First-principles data

## Cs₂Sc₂Te₆U in C2/m
r2SCAN+rVV10 results
me* (DOS): 7.5 m0
effective density of states for electrons at T = 300 K: 5.1e+20 per cm³
ΔE to next CB (same spin): 0.06 eV
hole eff. mass: 0.78 m0
density of states effective mass of holes: 1.3 m0
effective density of states at the valence band edge at 300 K: 3.7e+19 per cm³

## InS₂₁Si₃Y₉ in R3
r2SCAN meta-GGA results
me* (DOS): 1.4 m0
effective density of states for electrons at T = 300 K: 4.1e+19 per cm³
energy separation to the next conduction band: 0.14 eV
hole eff. mass: 8.0 m0
density of states effective mass of holes: 6.3 m0
effective density of states at the valence band edge at 300 K: 3.9e+20 per cm³

## H₅IrMg₂ in I4mm
r2SCAN meta-GGA results
me* (DOS): 0.95 m0
effective density of states for electrons at T = 300 K: 2.3e+19 per cm³
energy separation to the next conduction band: 2.46 eV
hole eff. mass: 0.56 m0
density of states effective mass of holes: 0.57 m0
effective density of states at the valence band edge at 300 K: 1.1e+19 per cm³

## H₂I₃Pu in P1̄
r2SCAN+rVV10 results
me* (DOS): 8.9 m0
effective density of states for electrons at T = 300 K: 6.7e+20 per cm³
ΔE to next CB (same spin): 0.01 eV
exchange splitting between the conduction band minima of the two spin channels: 1.63 eV
hole eff. mass: 22 m0
density of states effective mass of holes: 6.4 m0

## KBe2P3O10 in C2/c
r2SCAN meta-GGA results
me* (DOS): 0.56 m0
effective density of states for electrons at T = 300 K: 1e+19 per cm³
energy separation to the next conduction band: 1.97 eV
hole eff. mass: 24 m0
density of states effective mass of holes: 18 m0
effective density of states at the valence band edge at 300 K: 1.9e+21 per cm³

## C₆H₅ClN₂O in P2₁/c
r2SCAN+rVV10 results
me* (DOS): 10 m0
effective density of states for electrons at T = 300 K: 8.5e+20 per cm³
energy separation to the next conduction band: 0.00 eV
hole eff. mass: 4.9 m0
density of states effective mass of holes: 5.1 m0
effective density of states at the valence band edge at 300 K: 2.9e+20 per cm³

## AuCaTe₃Y in Cmcm
r2SCAN+rVV10 results
me* (DOS): 1.2 m0
effective density of states for electrons at T = 300 K: 3.4e+19 per cm³
energy separation to the next conduction band: 0.00 eV
hole eff. mass: 0.50 m0
density of states effective mass of holes: 0.79 m0
effective density of states at the valence band edge at 300 K: 1.8e+19 per cm³

## AuMnRbTe₂ in Cmme
r2SCAN+rVV10 results
me* (DOS): 0.68 m0
effective density of states for electrons at T = 300 K: 1.4e+19 per cm³
ΔE to next CB (same spin): 0.10 eV
hole eff. mass: 0.94 m0
density of states effective mass of holes: 1.7 m0
effective density of states at the valence band edge at 300 K: 5.5e+19 per cm³

## NaYPaS4 in Imma
r2SCAN+rVV10 results
me* (DOS): 1.0 m0
effective density of states for electrons at T = 300 K: 2.5e+19 per cm³
ΔE to next CB (same spin): 0.00 eV
exchange splitting between the conduction band minima of the two spin channels: 0.18 eV
hole eff. mass: 19 m0
density of states effective mass of holes: 7.8 m0

## CaO₇P₂Zn in P2₁/c
r2SCAN meta-GGA results
me* (DOS): 0.53 m0
effective density of states for electrons at T = 300 K: 9.6e+18 per cm³
energy separation to the next conduction band: 0.72 eV
hole eff. mass: 10 m0
density of states effective mass of holes: 14 m0
effective density of states at the valence band edge at 300 K: 1.3e+21 per cm³

## CdOSeSr in P6₃mc
r2SCAN meta-GGA results
me* (DOS): 0.22 m0
effective density of states for electrons at T = 300 K: 2.7e+18 per cm³
energy separation to the next conduction band: 0.98 eV
hole eff. mass: 0.98 m0
density of states effective mass of holes: 1.8 m0
effective density of states at the valence band edge at 300 K: 5.9e+19 per cm³

## Ag₃KS₄Zr in P4̄3m
r2SCAN+rVV10 results
me* (DOS): 0.35 m0
effective density of states for electrons at T = 300 K: 5.1e+18 per cm³
energy separation to the next conduction band: 1.17 eV
hole eff. mass: 0.91 m0
density of states effective mass of holes: 2.2 m0
effective density of states at the valence band edge at 300 K: 8.2e+19 per cm³

## CsMgVO4 in P21/m
r2SCAN meta-GGA results
me* (DOS): 5.3 m0
effective density of states for electrons at T = 300 K: 3e+20 per cm³
energy separation to the next conduction band: 0.17 eV
hole eff. mass: 3.5 m0
density of states effective mass of holes: 8.4 m0
effective density of states at the valence band edge at 300 K: 6.1e+20 per cm³

## Cr₂NiO₆Ti in R3
r2SCAN+U results
me* (DOS): 13 m0
effective density of states for electrons at T = 300 K: 1.2e+21 per cm³
ΔE to next CB (same spin): 0.00 eV
exchange splitting between the conduction band minima of the two spin channels: 0.01 eV
hole eff. mass: 7.0 m0
density of states effective mass of holes: 14 m0

## ClHLi₂O in P4mm
r2SCAN+rVV10 results
me* (DOS): 0.51 m0
effective density of states for electrons at T = 300 K: 9.2e+18 per cm³
energy separation to the next conduction band: 1.83 eV
hole eff. mass: 2.0 m0
density of states effective mass of holes: 4.2 m0
effective density of states at the valence band edge at 300 K: 2.2e+20 per cm³

## H₂MnNpO₆ in P1̄
r2SCAN meta-GGA results
me* (DOS): 18 m0
effective density of states for electrons at T = 300 K: 2e+21 per cm³
ΔE to next CB (same spin): 0.28 eV
exchange splitting between the conduction band minima of the two spin channels: 0.10 eV
hole eff. mass: 0.83 m0
density of states effective mass of holes: 0.88 m0

## Li2SrCu2N2 in I41/amd
r2SCAN meta-GGA results
me* (DOS): 1.1 m0
effective density of states for electrons at T = 300 K: 2.8e+19 per cm³
energy separation to the next conduction band: 0.00 eV
hole eff. mass: 1.6 m0
density of states effective mass of holes: 4.2 m0
effective density of states at the valence band edge at 300 K: 2.2e+20 per cm³

## RbAgCdBr4 in P21/m
r2SCAN+rVV10 results
me* (DOS): 0.34 m0
effective density of states for electrons at T = 300 K: 5.1e+18 per cm³
energy separation to the next conduction band: 1.28 eV
hole eff. mass: 1.7 m0
density of states effective mass of holes: 5.0 m0
effective density of states at the valence band edge at 300 K: 2.8e+20 per cm³

## NiFe2Br6Cl2 in P-3
r2SCAN+U+rVV10 results
me* (DOS): 10 m0
effective density of states for electrons at T = 300 K: 8.5e+20 per cm³
ΔE to next CB (same spin): 0.02 eV
exchange splitting between the conduction band minima of the two spin channels: 0.58 eV
hole eff. mass: 2.3 m0
density of states effective mass of holes: 3.0 m0

## Dy₂O₁₄STe₄ in P1̄
r2SCAN meta-GGA results
me* (DOS): 4.0 m0
effective density of states for electrons at T = 300 K: 2e+20 per cm³
energy separation to the next conduction band: 0.13 eV
hole eff. mass: 6.7 m0
density of states effective mass of holes: 9.1 m0
effective density of states at the valence band edge at 300 K: 6.9e+20 per cm³

## Na3Ca2MoO6 in C2/m
r2SCAN+U results
me* (DOS): 9.0 m0
effective density of states for electrons at T = 300 K: 6.7e+20 per cm³
ΔE to next CB (same spin): 0.01 eV
hole eff. mass: 47 m0
density of states effective mass of holes: 24 m0
effective density of states at the valence band edge at 300 K: 2.9e+21 per cm³

## CaMnO₈P₂ in C2/m
r2SCAN+U results
me* (DOS): 13 m0
effective density of states for electrons at T = 300 K: 1.2e+21 per cm³
ΔE to next CB (same spin): 0.32 eV
hole eff. mass: 2.5 m0
density of states effective mass of holes: 3.7 m0
effective density of states at the valence band edge at 300 K: 1.8e+20 per cm³

## CaCl₄CsK in I4mm
r2SCAN+rVV10 results
me* (DOS): 0.46 m0
effective density of states for electrons at T = 300 K: 7.9e+18 per cm³
energy separation to the next conduction band: 0.29 eV
hole eff. mass: 7.0 m0
density of states effective mass of holes: 8.2 m0
effective density of states at the valence band edge at 300 K: 5.9e+20 per cm³

## FrI₃Ti in C2/m
r2SCAN+U+rVV10 results
me* (DOS): 9.5 m0
effective density of states for electrons at T = 300 K: 7.3e+20 per cm³
ΔE to next CB (same spin): 0.00 eV
hole eff. mass: 8.0 m0
density of states effective mass of holes: 7.1 m0
effective density of states at the valence band edge at 300 K: 4.7e+20 per cm³

## Cs₃La₂S₆Tb in C2/m
r2SCAN+rVV10 results
me* (DOS): 1.3 m0
effective density of states for electrons at T = 300 K: 3.5e+19 per cm³
energy separation to the next conduction band: 0.43 eV
hole eff. mass: 1.5 m0
density of states effective mass of holes: 3.0 m0
effective density of states at the valence band edge at 300 K: 1.3e+20 per cm³

## zinc-blende CoO
r2SCAN+U results
me* (DOS): 0.38 m0
effective density of states for electrons at T = 300 K: 5.9e+18 per cm³
ΔE to next CB (same spin): 1.23 eV
hole eff. mass: 3.3 m0
density of states effective mass of holes: 8.8 m0
effective density of states at the valence band edge at 300 K: 6.6e+20 per cm³

## Al₂MnO₈Te in Cmmm
r2SCAN+U results
me* (DOS): 6.9 m0
effective density of states for electrons at T = 300 K: 4.5e+20 per cm³
ΔE to next CB (same spin): 0.31 eV
hole eff. mass: 1.7 m0
density of states effective mass of holes: 1.7 m0
effective density of states at the valence band edge at 300 K: 5.4e+19 per cm³

## BiGaIr2S6 in P21/m
r2SCAN meta-GGA results
me* (DOS): 2.6 m0
effective density of states for electrons at T = 300 K: 1.1e+20 per cm³
energy separation to the next conduction band: 0.19 eV
hole eff. mass: 0.91 m0
density of states effective mass of holes: 1.0 m0
effective density of states at the valence band edge at 300 K: 2.5e+19 per cm³

## Br₇KSr₃ in C2/m
r2SCAN+rVV10 results
me* (DOS): 0.38 m0
effective density of states for electrons at T = 300 K: 5.9e+18 per cm³
energy separation to the next conduction band: 1.04 eV
hole eff. mass: 2.6 m0
density of states effective mass of holes: 4.3 m0
effective density of states at the valence band edge at 300 K: 2.2e+20 per cm³

## AgF₆IrTl in C2
r2SCAN meta-GGA results
me* (DOS): 18 m0
effective density of states for electrons at T = 300 K: 1.9e+21 per cm³
ΔE to next CB (same spin): 2.39 eV
exchange splitting between the conduction band minima of the two spin channels: 2.21 eV
hole eff. mass: 6.8 m0
density of states effective mass of holes: 5.5 m0

## Be₂F₆RbTl in Imma
r2SCAN meta-GGA results
me* (DOS): 3.1 m0
effective density of states for electrons at T = 300 K: 1.3e+20 per cm³
energy separation to the next conduction band: 0.92 eV
hole eff. mass: 1.7 m0
density of states effective mass of holes: 1.8 m0
effective density of states at the valence band edge at 300 K: 5.8e+19 per cm³

## CsTlAl2Cl8 in R-3
r2SCAN+rVV10 results
me* (DOS): 0.69 m0
effective density of states for electrons at T = 300 K: 1.4e+19 per cm³
energy separation to the next conduction band: 0.65 eV
hole eff. mass: 5.6 m0
density of states effective mass of holes: 12 m0
effective density of states at the valence band edge at 300 K: 1.1e+21 per cm³